We ran rev-vdW-DF2 on Ag substituting for Fe (site 1 of 6) in Fe6CoNi3 (space group P4mm) (16.7% Ag) (remark: doubtful: the cells may differ in a second way, such as a distortion that only some of them made, so their differences needn't come from the stated change) and found that its D(E) averaged from about 0.4 eV below to about 0.4 eV above EF is 1.021 states/eV per atom and its spin polarization near the Fermi level is -61.31 %. When a neutral vacancy on the Ga sublattice (site 3 of 3) in tetragonal Mg2PdGa8 (space group P4/mmm, tetragonal) (33-site supercell) is calculated with HSE, the D(E) averaged from about 0.4 eV below to about 0.4 eV above EF is 0.307 states/eV per atom.